First-principles data

- Fe5Al2 (space group R-3m), (10-11) surface, 10.2 Å film: hybrid DFT (HSE06) net magnetization 1.91 Bohr magnetons per atom
- La2FeO4 (space group No. 139): hybrid DFT (HSE06) (remark: doubtful: the run may have ended in a false, metastable or unconverged electronic or spin state) net magnetization 0.29 Bohr magnetons per atom
- Pd2Rh2Ni (space group Cm): optPBE-vdW net magnetization 0.24 Bohr magnetons per atom
- CrAl3, slab cut parallel to the (0001) plane, ~9 Å thick, outermost Al replaced by Ga: DFT (PBEsol) net magnetization 0.54 Bohr magnetons per atom
- (1 0 0) CrCo5 surface (space group No. 12), 3.7 Å thick layer: DFT (PBEsol) (remark: doubtful) net magnetization 0.98 Bohr magnetons per atom
- (11-20) Mn2Fe4Co surface (space group No. 160), 6.1 Å thick layer: r2SCAN+rVV10 net magnetization 3.03 Bohr magnetons per atom
- Na3CrSiCO7 (space group P21/m): r2SCAN+rVV10 net magnetization 0.23 Bohr magnetons per atom
- Co3Ni5 (space group No. 65): hybrid DFT (HSE06) net magnetization 1.20 Bohr magnetons per atom